DFT (LDA) gives MgAg3Zn3 in P63/m, hexagonal (remark: doubtful: it includes the strain energy of another functional's geometry) a formation energy of -0.11 eV per atom. DFT-HSE06 gives the (10-10) surface of La2Pd6Sn in P-3m1 (9.9 Å film) a computed band gap of 0.00 eV. DFT-HSE06 gives TiNbNi2 in Imma, orthorhombic a formation energy of -0.25 eV per atom. PET-OMat-S (machine-learned potential) predicts that Cd incorporated on the In sublattice (Cd_In) in Ti3Ir4In in P4/mmm, tetragonal (1 in 4) has a substitution energy of 0.40 eV. DFT-r2SCAN gives a neutral Y vacancy in MgYPd2 in P4/mmm (32-atom cell) a mean outward shift of the defect site's first shell of neighbours of -0.025 Å and a largest shift of a host atom of 0.319 Å. DFT-r2SCAN predicts that Co incorporated on the Cr sublattice (Co_Cr) in CrN (chromium nitride) in I4/mmm, tetragonal (1 in 16) has a density of states within about 0.4 eV of the Fermi level of 0.186 states/eV per atom, a spin polarisation near the Fermi level of 12.43 %, a net spin moment of the cell of 2.9 μB and a largest spin moment on one atom of 2.443 μB. DFT-r2SCAN gives the (100) surface of Ta8W in I4/mmm (9.8 Å film) a surface energy of 2.72 J/m². HISS+SOC gives the BaPdO3 (100) surface in C2/m, monoclinic (9.7 Å film) a computed smallest direct gap of 4.376 eV. DFT-r2SCAN gives a neutral missing La atom (v_La) (20-fold site) in LaPt5Sb in P-1, triclinic (42-atom cell) a density of states within about 0.4 eV of the Fermi level of 0.595 states/eV per atom. DFT-PBEsol predicts that CaZnGa3 in I4mm, tetragonal has a bulk modulus of 63 GPa. TM gives neutral antisite Sn on the Se sublattice (Sn_Se) (next to 2 Hf and 1 Sn) in a sheet of HfSn2S3Se3 (27-atom cell, from the pure elements) (remark: doubtful: it includes the strain energy of another functional's geometry) a formation energy of 1.98 eV. DFT-PBEsol predicts that GaAl2PSb2 in Cm, monoclinic has a hole mass (harmonic mean over directions) of 0.174 m_e, a shear modulus (Hill average) of 34.47 GPa, a Young's modulus (Hill average) of 87.29 GPa, a Poisson's ratio (Hill average) of 0.266 and a Vickers hardness (empirical estimate) of 5.205 GPa. DFT-HSE06 gives a neutral missing Au atom (v_Au) (next to 8 Au, 1 Fe and 4 Ni) in FeNiAu2 in P4mm, tetragonal (32-atom cell) (remark: doubtful) a net spin moment of the cell of 33.15 μB. DFT-HSE06 gives a neutral missing N atom (v_N) (site 4 of 6) in ScAl2N3 in P3m1, trigonal (48-atom cell) a computed widest gap near the Fermi level of 1.666 eV and a computed gap between filled and empty levels of 0.000 eV. DFT-PBEsol predicts that a neutral Mo vacancy (site 1 of 3) in Mo4NiCuAl10 in Pmmm (32-atom cell) has a density of states within about 0.4 eV of the Fermi level of 0.410 states/eV per atom. DFT-r2SCAN gives the (110) surface of BeGeN2 in I-42d (8.9 Å film) a surface energy of 2.32 J/m². DFT-r2SCAN predicts that Cu4Al in P-3m1, trigonal has a formation energy of -0.03 eV per atom. PBEsol+DMFT predicts that a sheet of CdMn2Br6 in C2/m (1 layer) has a largest lasting moment of a d shell in the paramagnet of 4.873 μB and a largest instantaneous moment of a d shell of 4.885 μB. SevenNet-0 (machine-learned potential) gives V5IrGa2 in I4/mmm, tetragonal (remark: doubtful: it relaxed to a cell whose proportions differ from the given one's by over 8%) an elastic constant C44 of 45.24 GPa, a highest zone-centre vibration of the computed cell of 242.7 cm⁻¹, a Poisson's ratio (Hill average) of 0.410, a longitudinal speed of sound in a polycrystal of 5.250 km/s, a transverse speed of sound in a polycrystal of 2.045 km/s and an elastic Debye temperature of 287.4 K. HSEsol predicts that the ordered Cd0.4Hg0.2Zn0.4S (010) surface in Cm, monoclinic (6.0 Å film) has an ionization energy of 6.46 eV. optB88-vdW predicts that RuZn3Cd3 in C2/m (remark: doubtful: it includes the strain energy of another functional's geometry) has an energy of mixing from RuZn6 and RuCd6 in the Fm-3m structure of 64.84 meV/atom. DFT-r2SCAN predicts that Co4NiCu3 in R-3m has a density of states within about 0.4 eV of the Fermi level of 0.800 states/eV per atom, a spin polarisation near the Fermi level of -66.12 % and a largest spin moment on one atom of 1.921 μB. B3LYP predicts that a neutral Ca interstitial in CaMn2NAs in Cmcm (30-atom cell) has a computed widest gap near the Fermi level of 0.847 eV, a computed gap between filled and empty levels of 0.615 eV, a net spin moment of the cell of 0.000 μB and a largest spin moment on one atom of 3.541 μB. DFT-PBEsol predicts that the (111) surface plane of PtO2 (platinum dioxide) in Pa-3, cubic (8.5 Å film) has a surface energy of 1.37 J/m². DFT-PBEsol gives the CsAu2P (010) surface in Cmcm, orthorhombic (7.2 Å film) a computed band gap of 1.06 eV. SevenNet-0 (machine-learned potential) predicts that Ta3VPt4 in Fmm2 has a shear modulus (Hill average) of 41.51 GPa, a Young's modulus (Hill average) of 117.6 GPa, a highest zone-centre vibration of the computed cell of 173.5 cm⁻¹, an energy of mixing from VPt and TaPt in the Pmma structure of -31.82 meV/atom, a Poisson's ratio (Hill average) of 0.416 and a longitudinal speed of sound in a polycrystal of 4.050 km/s. DFT-r2SCAN predicts that Sb incorporated on the Si sublattice (Sb_Si) (site 1 of 2) in CaLaAgSi3 in Fmmm, orthorhombic (1 in 12) has a lattice constant a of 8.403 Å, a lattice constant b of 8.793 Å, a lattice constant c of 14.68 Å, a mean distance from the doped site to its 3 nearest neighbours of 2.607 Å and a change in volume per atom of 2.330 %. MACE-MPA-0 (machine-learned potential) gives Mn substituting for Ru in TaRuPd2 in P4/mmm (1 in 8) a substitution energy of 0.28 eV. DD-r2SCANH gives a neutral missing Mg atom (v_Mg) in CsRbMgSn in Amm2, orthorhombic (32-atom cell) (remark: doubtful: a hybrid seldom loses a moment, so this one has probably kept a false state from its start) a computed widest gap near the Fermi level of 0.615 eV, a computed gap between filled and empty levels of 0.615 eV, a net spin moment of the cell of 0.000 μB and a largest spin moment on one atom of 0.225 μB. r2SCAN+rVV10 gives the (11-20) surface plane of KIrF6 (potassium hexafluoroiridate(V)) in R-3m, rhombohedral (7.6 Å film) an electron affinity of 7.01 eV. DFT-HSE06 predicts that a sheet of CaTlSCl in R3m (1 layer) has a computed smallest direct gap of 3.998 eV and a hole mass (harmonic mean over directions) of 5.549 m_e. DFT (LDA) gives In incorporated on the Ge sublattice (In_Ge) (site 7 of 10) in Ge5SiC in Imm2, orthorhombic (5% In) a density of states within about 0.4 eV of the Fermi level of 0.141 states/eV per atom.